Calculated properties

Compound, Case, Functional, Substitutional energy [eV]
hcp Au, "In(Au), sublattice concentration 1/36", PET-OMat-S (machine-learned potential), -0.69